Li$_{2}$MgZn (space group Fm$\bar{3}$m) was studied in HSE12s, where its incompressibility equals 29 GPa.
SrZnCuGe$_{2}$ (space group I$\bar{4}$m2) was studied in hybrid DFT (HSE06), where its incompressibility equals 68 GPa.
RhCo3Al4 (space group P4/mmm) was studied in hybrid DFT (HSE06), where its incompressibility equals 207 GPa.
Within SevenNet-0 (machine-learned potential), ZrNbMo (space group Imma) is found to have an incompressibility of 165 GPa.
Within PET-OMat-S (machine-learned potential), Fe$_{5}$W$_{3}$ (space group R32) is found to have an incompressibility of 217 GPa.
Within DFT (PBEsol), BiAlS$_{3}$ (space group P2$_{1}$/m) is found to have an incompressibility of 43 GPa.
CuPt$_{2}$Zn (space group I$\bar{4}$m2) was studied in DFT (PBEsol), where its incompressibility equals 209 GPa.
BaPdBi$_{2}$ (space group Cmcm) was studied in PET-MAD-S 1.6 (machine-learned potential), where its incompressibility equals 51 GPa.